{"formula": "beta-LiAsSe2", "xc": "G0W0@r²SCAN (with r²SCAN's spin-orbit coupling added)", "smallest direct bandgap in single-shot GW (G₀W₀) with spin–orbit effects [eV]": 1.32, "computed G0W0+SOC direct–fundamental gap difference [eV]": 0.06}
{"formula": "RbFeSe2", "sg": "C2/c", "xc": "r²SCAN+rVV10", "m_h* along the heaviest direction [m₀]": 4.74, "splitting between the top two valence bands at the VBM [eV]": 0.37, "smallest splitting between the lowest and next conduction bands near the conduction band minimum [eV]": 0.03, "closest approach in energy of the top valence band to the next lower band around the VBM [eV]": 0.25}